1. attack by H2F3⁻(aq) on the SiON model cluster Si(NH2)(OH)2-OSiH3 with rupture of the Si–O bond, 3 additional explicit H₂O, etchant at 1 mol L⁻¹, associative reaction path: ωB97M-V/SMD//B3LYP-D4 (remark: this method missed its lab check) IM3 adduct electronic energy (vs. free reactants) -112.7 kJ mol⁻¹, electronic energy of the fourth transition state (Si–O bond breaking) with respect to the isolated reactants -102.8 kJ mol⁻¹, E_el(product complex) − E_el(separated reactants) -134.9 kJ mol⁻¹
2. hydrolytic cleavage of the silicon–nitrogen bond of the SiBN model compound Si(NH2)3-NHBH2 facilitated by aqueous H3PO4, 3 additional explicit H₂O, etchant at 1 mol L⁻¹, associative reaction path: ωB97M-V/SMD//B3LYP-D4 (remark: this method missed its lab check) IM3 adduct electronic energy (vs. free reactants) -138.9 kJ mol⁻¹, electronic energy of the fourth transition state relative to the separated reactants (Si-O forms and H transfer) -108.0 kJ/mol, electronic energy of the fourth intermediate (an adduct) with respect to the isolated reactants -182.0 kJ mol⁻¹, fifth transition-state electronic energy relative to separated reactants (H-transfer step) -97.4 kJ mol⁻¹, electronic energy of the fifth intermediate (adduct) relative to the separated reactants -115.7 kJ mol⁻¹, ΔE(TS6) relative to separated reactants, Si-N bond cleavage -100.7 kJ mol⁻¹
3. the aqueous cleavage of the In-O bond of InCl2(H2O)-OIn(OH)2(H2O) (a cluster model of In2O3) by HF2⁻, 3 further explicit waters, etchant at 1 mol/L, a path on which the metal first binds the new group: ωB97M-V/SMD//B3LYP-D4 (remark: this method missed its lab check; includes the metal's uptake of water; the metal may hold too few waters; forms with a further bridge, which can be much lower, were left out) third-intermediate electronic energy relative to separated reactants, before bond cleavage with a new non-water group on the metal centre -126.9 kJ mol⁻¹, electronic energy of the fourth transition state relative to the separated reactants (In-O breaks and H transfer) -115.4 kJ/mol, E_el(product complex) − E_el(separated reactants) -126.8 kJ mol⁻¹
4. aqueous-phase hydrolysis of the Si-O linkage by H3O⁺ in the SiF3-OSi(OH)3 cluster representing SiO2, 2 additional explicit H₂O, etchant at 1 mol L⁻¹, associative reaction path: ωB97M-V/SMD//B3LYP-D4 (remark: this method missed its lab check; probably too high, as the hydronium must stay beside the bond) IM3 adduct electronic energy (vs. free reactants) -13.7 kJ mol⁻¹, ΔE_elec of hydrogen-transfer TS4 relative to infinitely separated reactants -7.3 kJ mol⁻¹, electronic energy of the fourth intermediate (an adduct) with respect to the isolated reactants -6.6 kJ mol⁻¹, relative electronic energy of the Si–O bond-breaking transition state TS5 (separated reactants as zero) -2.9 kJ mol⁻¹, E_el(product complex) − E_el(separated reactants) -10.6 kJ mol⁻¹